Simulation summary

Ti(N(CH3)2)Cl2(ads) on Al3Ti(110) (Al termination); rev-vdW-DF2; d_min(Ti_ads-Ti_surf) 2.75 Å; minimum bond length from adsorbed-species titanium to surface aluminum 2.83 Å; minimum bond length from adsorbed-species nitrogen to surface aluminum 2.00 Å; minimum bond length from adsorbed-species chlorine to surface aluminum 2.44 Å; intramolecular Ti–N bond length of the adsorbed species 2.09 Å; intramolecular C–N bond length of the adsorbed species 1.48 Å
Ti(N(CH3)2)Cl adsorbed on Al-terminated γ-TiAl(110); rev-vdW-DF2; d_min(Ti_ads-Ti_surf) 2.61 Å; minimum bond length from adsorbed-species titanium to surface aluminum 2.77 Å; minimum bond length from adsorbed-species nitrogen to surface aluminum 2.00 Å; minimum bond length from adsorbed-species chlorine to surface aluminum 2.59 Å; intramolecular Ti–N bond length of the adsorbed species 2.09 Å; intramolecular C–N bond length of the adsorbed species 1.48 Å